Simulation summary

1. regular-density glassy SiO₂ (structure created by bond switching), one CO molecule, one amorphous cell, at its Si7O7 ring bottleneck, nearest atom 2.36 Å from the center in the gas-free matrix, minimum penetrant–matrix distance C–O 2.57 Å: rev-vdW-DF2 on r²SCAN+rVV10 geometries (remark: not checked against measurements; the glass is a bond-switching model) barrier to permeation (highest point of the easiest path through the glass, relative to the free gas) 0.54 eV, barrier to diffusion (highest point of the easiest path through the glass, relative to the lowest site) 0.80 eV
2. H-free a-SiO_xC_y with 9 at.% C (cell composition Si₄₂C₁₀O₆₄), one H2O molecule: r²SCAN+rVV10 (remark: not checked against measurements; the glass is a bond-switching model; for the intact gas, which may also react with the glass; in some cells the gas only turns or shifts at the saddle, or the top is approximate, as no saddle converged) barrier to permeation (highest point of the easiest path through the glass, relative to the free gas, median over 5 cells) -0.01 eV, barrier to permeation with zero-point energy (highest point of the easiest path through the glass, relative to the free gas, median over 5 cells) 0.08 eV, barrier to diffusion (highest point of the easiest path through the glass, relative to the lowest site, median over 5 cells) 0.84 eV, barrier to diffusion with zero-point energy (highest point of the easiest path through the glass, relative to the lowest site, median over 5 cells) 0.81 eV
3. porous carbon-doped oxide (SiCOH) with a methyl-to-silicon ratio of 2:3 (Si₂₇C₁₈O₄₅H₅₄ supercell), one CO molecule, diffusion bottleneck in a single cell, its center 2.83 Å from the closest atom of the guest-free glass, closest contact d(C–H) = 2.77 Å: PBE0-D3(BJ) on r²SCAN+rVV10 geometries (remark: not checked against measurements; the glass is a bond-switching model; the top is approximate, as no saddle converged) barrier to permeation (highest point of the easiest path through the glass, relative to the free gas) -0.18 eV, barrier to diffusion (highest point of the easiest path through the glass, relative to the lowest site) 0.12 eV
4. a-SiCN:H with 21 at.% H (modeled as Si₄₆N₃₂C₂₆H₂₈), one CH4 molecule: PBE0-D3(BJ) on r²SCAN+rVV10 geometries (remark: not checked against measurements; the glass is a bond-switching model; for the intact gas, which may also react with the glass) barrier to permeation (highest point of the easiest path through the glass, relative to the free gas, median over 5 cells) 2.63 eV
5. Si₂₈B₆P₄O₇₅ glass (a borophosphosilicate with Si, B and P in the atomic proportions 14:3:2), one Cl2 molecule, at the bottleneck window of one cell, a ring made up of 6 Si, 1 B, 1 P and 8 O, centered 1.83 Å from the nearest atom of the guest-free glass, shortest contact r(Cl···O) = 2.69 Å: r²SCAN on r²SCAN+rVV10 geometries (remark: not checked against measurements; the glass is a bond-switching model; a lower path may be missing) barrier to permeation (highest point of the easiest path through the glass, relative to the free gas) 1.88 eV, barrier to diffusion (highest point of the easiest path through the glass, relative to the lowest site) 1.77 eV
6. amorphous Si4O5N2, one Cl2 molecule, at one cell's bottleneck, in a ring of 8 Si, 3 N and 5 O atoms, centred 2.13 Å from the nearest atom of the undisturbed glass, closest contact Cl to O 2.57 Å: rev-vdW-DF2 on r²SCAN+rVV10 geometries (remark: not checked against measurements; a learned potential made the glass; for the intact gas, which may also react with the glass) barrier to permeation (highest point of the easiest path through the glass, relative to the free gas) 4.15 eV, barrier to diffusion (highest point of the easiest path through the glass, relative to the lowest site) 3.94 eV
7. low-k organosilicate glass (SiCOH) with a 1:3 CH3:Si ratio (Si₃₀C₁₀O₅₅H₃₀ supercell), one H2O molecule, diffusion bottleneck in a single cell, its center 0.85 Å from the closest atom of the guest-free glass, closest contact d(H–O) = 1.95 Å: r²SCAN+rVV10 (remark: not checked against measurements; the glass is a bond-switching model; a lower path may be missing) barrier to permeation (highest point of the easiest path through the glass, relative to the free gas) -0.01 eV, barrier to diffusion (highest point of the easiest path through the glass, relative to the lowest site) 0.49 eV, zero-point correction to the barrier to permeation 0.07 eV
8. fluorine-doped silicate glass (SiOF) with 7 at% F (Si₃₆F₈O₆₈ supercell), one Xe atom: r²SCAN+rVV10 (remark: not checked against measurements; the glass is a bond-switching model) barrier to permeation (highest point of the easiest path through the glass, relative to the free gas, median over 5 cells) 1.42 eV, barrier to permeation with zero-point energy (highest point of the easiest path through the glass, relative to the free gas, median over 5 cells) 1.43 eV, barrier to diffusion (highest point of the easiest path through the glass, relative to the lowest site, median over 5 cells) 1.66 eV, barrier to diffusion with zero-point energy (highest point of the easiest path through the glass, relative to the lowest site, median over 5 cells) 1.66 eV
9. amorphous Al3O3N, one He atom, at one cell's bottleneck, in a ring of 5 Al, 1 N and 4 O atoms, centred 0.96 Å from the nearest atom of the undisturbed glass, closest contact He to Al 2.10 Å: r²SCAN on r²SCAN+rVV10 geometries (remark: not checked against measurements; a learned potential made the glass; bonds of the glass change) barrier to permeation (highest point of the easiest path through the glass, relative to the free gas) 1.51 eV, barrier to diffusion (highest point of the easiest path through the glass, relative to the lowest site) 0.98 eV
10. hydrogenated amorphous carbon (a-C:H) with 36% H (modelled as C96H54), one Xe atom, at one cell's bottleneck, in a ring of 15 C atoms, centred 0.39 Å from the nearest atom of the undisturbed glass, closest contact Xe to C 2.04 Å: r²SCAN+rVV10 (remark: not checked against measurements; the glass is a bond-switching model; the gas is partly an ion, which semilocal DFT favours) barrier to permeation (highest point of the easiest path through the glass, relative to the free gas) 9.14 eV, barrier to diffusion (highest point of the easiest path through the glass, relative to the lowest site) 9.50 eV, zero-point correction to the barrier to permeation 0.03 eV
11. organosilicate glass (SiCOH) with CH2 as a quarter of its bridges (modelled as Si32C16O48H32), one triplet O2 molecule, at one cell's bottleneck, in a ring of 7 Si, 1 C and 6 O atoms, centred 2.02 Å from the nearest atom of the undisturbed glass, closest contact O to H 2.19 Å: r²SCAN+rVV10 (remark: not checked against measurements; the glass is a bond-switching model; the search can miss sites where the gas takes an electron or reacts) barrier to permeation (highest point of the easiest path through the glass, relative to the free gas) 0.78 eV, barrier to diffusion (highest point of the easiest path through the glass, relative to the lowest site) 1.07 eV, zero-point correction to the barrier to permeation 0.05 eV
12. amorphous HfSiO4, one H2O molecule: r²SCAN on r²SCAN+rVV10 geometries (remark: not checked against measurements; a learned potential made the glass; for the intact gas, which may also react with the glass; in some cells a lower path may be missing, or the barrier is only a lower bound for its path, or the gas only turns or shifts at the saddle, or one of the path's saddles is unconfirmed, so the barrier may be too low) barrier to permeation (highest point of the easiest path through the glass, relative to the free gas, median over 5 cells) 0.55 eV, barrier to diffusion (highest point of the easiest path through the glass, relative to the lowest site, median over 5 cells) 1.59 eV